Calculated properties

zinc-blende InP, Cd-for-In substitution paired with a S-for-P substitution, charge 0, atom: P with 1 Cd at 2.52 Å and 3 In at 2.53 to 2.54 Å, 2.5 Å from the defect by HSE06 ΔSCF on r2SCAN geometries (remark: such values missed their lab check, which had only other elements; one k-point can split like atoms by about 0.3 eV) => ΔE_B(P 2p) relative to the perfect crystal -0.26 eV
zinc-blende GaP [F-43m, no. 216], Ti-for-Ga substitution, charge +1, atom: P with 1 Ti at 2.39 Å and 3 Ga at 2.39 Å, 2.4 Å from the defect by HSE06 ΔSCF on r2SCAN geometries (remark: such values missed their lab check, which had only other elements; one k-point can split like atoms by about 0.3 eV) => ΔE_B(P 2p) relative to the perfect crystal 0.21 eV